We ran PBEsol on the hafnium iridium gallium germanide Hf3Ir3GaGe2 [No. 189] and found that its calculated VBM–CBM gap is 0.00 eV.

We ran HSE06+D3 on a free-standing 2D crystal of lithium thallium chloride LiTlCl4 [No. 12] (1 layer) and found that its E_vac − E_CBM is 5.28 eV.